Simulation summary

formula, space group, theory, result
RbTl2Al3F12, R-3m, r²SCAN, me* (∥ ab) 1.0 m_0; c-axis electron effective mass 18 m_0
Ce2H2ICl3, P3m1, r²SCAN+rVV10, n(Ce 5d) per atom summed over filled states 1.7; n(Ce 4f) per atom summed over filled states 1.2; DOS-weighted average of E − E_VBM over occupied Ce 4f states -0.48 eV; n(H 1s) per atom summed over filled states 1.1; DOS-weighted average of E − E_VBM over occupied H 1s states -3.52 eV; n(I 5p) per atom summed over filled states 5.2
Fe4NiRh5, P4/mmm, r²SCAN, density of states at the Fermi energy 0.49 per eV per atom
Rh3In4, R-3m, r²SCAN, reflectivity at 450 nm 40 %; reflectivity at 550 nm 52 %; reflectivity at 633 nm 60 %; reflectivity at 650 nm 60 %
CsNa2Tl3Cl6, C2/m, r²SCAN+rVV10, nearest-neighbour Na–Cl distance 2.69 Å; nearest-neighbour Tl–Cl distance 2.89 Å; nearest-neighbour Cs–Cl distance 3.27 Å
La2RuRhP2O2, P-4m2, r²SCAN, L* 69; CIE 1976 a* coordinate -3; color parameter b* 5; CIELAB chroma C* 6
Sc2BiS, R-3m, r²SCAN, Sc 3d projected DOS at the Fermi level (states/eV per Sc atom) 0.82; Bi 6s projected DOS at the Fermi level (states/eV per Bi atom) 0.009; Bi 6p projected DOS at the Fermi level (states/eV per Bi atom) 0.19; S 3p projected DOS at the Fermi level (states/eV per S atom) 0.052
NiMn2Fe3(PO4)6, P1, r²SCAN+U, total magnetic moment per atom 0.39 μB per atom
Ti2Rh5Si, Pbam, r²SCAN, reflectivity at 450 nm 60 %; reflectivity at 550 nm 56 %; reflectivity at 633 nm 56 %; reflectivity at 650 nm 56 %
UIrGe2, Immm, r²SCAN, n(U 6d) per atom summed over filled states 2.7; occupied U 6d band center relative to the Fermi level -3.40 eV; n(U 5f) per atom summed over filled states 3.0; occupied U 5f band center relative to the Fermi level -0.74 eV; n(Ir 5d) per atom summed over filled states 7.9; occupied Ir 5d band center relative to the Fermi level -3.34 eV
Ba2TiSeS3, Immm, HSE, theoretical band-gap energy 0.40 eV
Cu2MnGeTe2S2, C2, r²SCAN, nearest-neighbour Cu–S distance 2.29 Å; nearest-neighbour Ge–S distance 2.30 Å; nearest-neighbour Mn–S distance 2.43 Å; nearest-neighbour Cu–Te distance 2.58 Å
Na2Pb3PuS6, C2/m, r²SCAN+rVV10, nearest-neighbour Pu–S distance 2.69 Å; nearest-neighbour Na–S distance 2.86 Å; nearest-neighbour Pb–S distance 2.87 Å
Y2CuZn, Fm-3m, r²SCAN, L* 72; CIE 1976 a* coordinate 0.00; color parameter b* 7; CIELAB chroma C* 7
Pd5AuP, P4/mmm, r²SCAN, C_abs/V of a small sphere in water (400–700 nm) 17 μm²/μm³; C_abs/V of a small sphere in water (700–1350 nm) 5.3 μm²/μm³
YTaFe, P4/nmm, r²SCAN, interband contribution to ε2 at 3 eV 17; interband contribution to ε2 at 5 eV 9.4
NiRhAs, Pnma, r²SCAN, Vzz at the Ni nucleus 1.02 ×10²¹ V/m²; asymmetry parameter of the electric field gradient at Ni 0.02; magnitude of CQ(Ni) 3.98 MHz; highest Ni NQR frequency 1.99 MHz; Vzz at the Rh nucleus -2.26 ×10²¹ V/m²; asymmetry parameter of the electric field gradient at Rh 0.24
Mg3Pd3Al, R-3m, r²SCAN, n(Pd 4d) per atom summed over filled states 9.6; occupied Pd 4d band center relative to the Fermi level -3.68 eV; n(Al 3p) per atom summed over filled states 2.7; occupied Al 3p band center relative to the Fermi level -3.16 eV
KSrCuBr4, P21/m, r²SCAN+rVV10, electron DOS effective mass 0.35 m_0; effective conduction band density of states (300 K) 5.1e+18 cm⁻³; ΔE to next CB 1.25 eV; mh* 3.1 m_0; hole DOS mass mdh 5.6 m_0; 300 K effective density of valence-band states NV 3.3e+20 cm⁻³
Cu2CoGaO4, P-3m1, HSE, theoretical min. direct gap 3.13 eV; theoretical band gap including spin-orbit coupling 2.54 eV
RbCu3S2, C2/m, HSE, theoretical min. direct gap 1.58 eV; theoretical band gap including spin-orbit coupling 1.54 eV
Ti4Sb3, I-43d, r²SCAN, nearest-neighbour Ti–Sb distance 2.82 Å
RhTiTe4, C2/m, r²SCAN+rVV10, bulk resistivity times mean free path along the axis where the product is largest 165 ×10⁻¹⁶ Ω m²
Cu5Ge2Se7, C2, r²SCAN, Cu 3d projected DOS at the Fermi level (states/eV per Cu atom) 0.41; Ge 4s projected DOS at the Fermi level (states/eV per Ge atom) 0.012; Ge 4p projected DOS at the Fermi level (states/eV per Ge atom) 0.039; Se 4p projected DOS at the Fermi level (states/eV per Se atom) 0.38